Computed values

1. Au2 Mg1 S2 in I4/mmm, tetragonal: r2SCAN+rVV10 theoretical density 7.88 g/cm3, energy relative to the most stable decomposition products 274 meV atom⁻¹, cohesive energy 3.56 eV per atom, Fermi-level density of states 0.09 per eV per atom
2. Co1 Si1 in C2/m, monoclinic: r²SCAN theoretical density 6.27 g/cm3, energy relative to the most stable decomposition products 134 meV atom⁻¹, cohesive energy 5.04 eV per atom, Fermi-level density of states 0.46 per eV per atom; vs measured: Co1 Si1 (P213): density = 6.582 g/cm³ (X-ray)